Calculated properties

compound, system, functional, remark, isotropic ¹¹⁵In HFCC [MHz], principal ¹¹⁵In hyperfine coupling constant of least magnitude [MHz], A_mid(¹¹⁵In) (hyperfine principal value of intermediate magnitude) [MHz], ¹¹⁵In hyperfine interaction along the principal axis of strongest coupling [MHz]
reduced-density amorphous InGaZnO4 (ρ = 4.75 g cm⁻³), "In atom (neighbours O at 2.05, 2.07, 2.10, 2.21 and 2.23 Å; nearest metal Ga at 2.91 Å; 3.51 Å from the defect) at interstitial H (charge 0; as H on metal; nearest metals Zn at 1.6 Å, In at 2.1 Å, Zn at 3.2 Å, In at 3.5 Å and Ga at 3.6 Å)", HSE06 on r2SCAN geometries, a learned potential made the glass; the structure isn't a minimum in HSE06; this method's Ga and In couplings were 30 to 70% too small in two measured radicals; the isotropic part lacks core polarization; this form is never the stable one in HSE06, -35.7, -34.8, -35.1, -37.2